Calculated properties

HSE06 run on BN (boron nitride) (F-43m), Mg(B)-Mg(B) associate, charge 0, spin 1, about C2v symmetry, nucleus: B with 4 N at 1.47 to 1.59 Å, 1.47 Å from the atom with the most spin, mean of 2 alike (remark: probably depends on the cell's size; in a test radical the isotropic part was over 25% off the all-electron value) finished: smallest-magnitude principal value of the ¹¹B hyperfine tensor = -7.74 MHz, intermediate-magnitude principal value of the ¹¹B hyperfine tensor = -10.9 MHz, ¹¹B hyperfine tensor eigenvalue of largest magnitude = -11.7 MHz, core-polarization contribution to the ¹¹B isotropic hyperfine coupling constant = 0.99 MHz